Crystal; Symmetry; System; Method; Result
NbMoN2; #187; -; PBE; "N(E) within ~0.2 eV of EF 0.441 states/eV per atom; Fermi-surface average of vF 3.995 10⁵ m/s"
In2Ga4P3Sb3; #25; Cd-on-In substitution (CdIn), sublattice concentration 1/4; r²SCAN; N(E) within ~0.4 eV of EF 0.095 states/eV per atom